* O vacancy close to the SiO₂/Al₀.₂₅Ga₀.₇₅N interface for the two polar orientations of Al₀.₂₅Ga₀.₇₅N, 4.7 Å into the amorphous SiO2 from interface 2, the N face, (000-1), of Al0.25Ga0.75N against SiO2, at a site bonded to 2 Si: TASK (remark: one site in one model; its rebonding leaves an atom further out short of a bond; the same calculation in HSE06 missed its lab check) U_eff (q = +1) -1.23 eV
* N_C defect near the polar-face SiO₂/4H-SiC interface, 1.5 Å into the 4H-SiC from interface 1, the Si face, (0001), of 4H-SiC against SiO2, at a site bonded to 4 Si: TASK (remark: one site in one model; the same calculation in HSE06 missed its lab check) U_eff (q = 0) 0.53 eV
* interstitial O near the Si(110)/SiO₂ interface, 3.2 Å into the amorphous SiO2 from interface 1, bonded to 2 Si at charge 0, bonded to 1 H + 1 Si at charge -2: TASK (remark: one site in one model; its rebonding leaves an atom further out short of a bond; the defect moves or rebonds away from this site; not converged with the cell's size; the same calculation in HSE06 missed its lab check) U_eff (q = -1) -0.37 eV
* O_i point defect near the interface of a-HfO₂ on a-InGa₃Zn₂O₈, 5.9 Å into the amorphous InGa3Zn2O8 from interface 1, bonded to 1 Ga + 1 O + 1 Zn at charge 0, bonded to 3 Ga at charge -2: hybrid DFT (HSE06) (remark: one site in one model; includes a wider rearrangement of the stack; the defect moves or rebonds away from this site; not converged with the cell's size; its depth differs with its charge; this method missed its lab check) U_eff (q = -1) -1.07 eV
* In_i point defect near the interface of a-HfO₂ on a-In₃GaZn₂O₈, 0.5 Å into the amorphous HfO2 from interface 1, bonded to 5 O at charge +3, bonded to 5 O + 1 Zn at charge +1: TASK (remark: one site in one model; includes a wider rearrangement of the stack; the defect moves or rebonds away from this site; not converged with the cell's size; the same calculation in HSE06 missed its lab check) U_eff (q = +2) -1.81 eV
* O vacancy near the o-HfO₂(100)/a-SiO₂ interface, 5.7 Å into the amorphous SiO2 from interface 1, at a site bonded to 2 Si: TASK (remark: one site in one model; includes a wider rearrangement of the stack; the same calculation in HSE06 missed its lab check) U_eff (q = +1) -0.59 eV
* S on Si's site near the interface of pseudomorphic Si0.75Ge0.25 on Si(001), 2.1 Å into the Si from interface 1, at a site bonded to 4 Si: hybrid DFT (HSE06) (remark: one site in one model; this method missed its lab check) U_eff (q = +1) 0.48 eV
* Ga substituting for As near the interface of Al₂O₃ with As-terminated GaAs(001), 1.5 Å into the GaAs from interface 2, the lower As-terminated (001) face of GaAs against Al2O3, at a site bonded to 1 Al + 1 As + 2 Ga: HISS (remark: one site in one model; includes a wider rearrangement of the stack; the same calculation in HSE06 missed its lab check) U_eff (q = -1) 0.21 eV
* silicon interstitial close to the SiO₂/Si₃N₄ interface, 6.6 Å into the amorphous Si3N4 from interface 2, bonded to 4 N at charge +4, bonded to 1 H + 2 N + 1 Si at charge -2: TASK (remark: one site in one model; includes a wider rearrangement of the stack; its rebonding leaves an atom further out short of a bond; the defect moves or rebonds away from this site; not converged with the cell's size; the same calculation in HSE06 missed its lab check) U_eff (q = +3) -1.11 eV
* interstitial H near the interface of HfO2/SiO2 on Si0.75Ge0.25(001) strained to Si, 0.3 Å into the amorphous SiO2 from interface 4, the lower (001) face of Si0.75Ge0.25 against SiO2, bonded to 1 O at charge +1, bonded to 1 Si at charge -1: TASK (remark: one site in one model; its rebonding leaves an atom further out short of a bond; not converged with the cell's size; its depth differs with its charge; the same calculation in HSE06 missed its lab check) U_eff (q = 0) -1.73 eV
* near-interface Ga vacancy, SiO₂ on the polar faces of GaN, 3.3 Å into the GaN from interface 1, the Ga face, (0001), of GaN against SiO2, at a site bonded to 4 N: HISS (remark: one site in one model; a broken-symmetry spin state; the same calculation in HSE06 missed its lab check) U_eff (q = 0) 0.53 eV
* O vacancy near the interface of m-ZrO₂(001) on a-SiO₂, 0.5 Å into the monoclinic ZrO2 from interface 2, at a site bonded to 1 Si + 2 Zr: HISS (remark: one site in one model; a nearby site is lower; a lower state of another sort isn't counted; the same calculation in HSE06 missed its lab check) U_eff (q = +1) -1.27 eV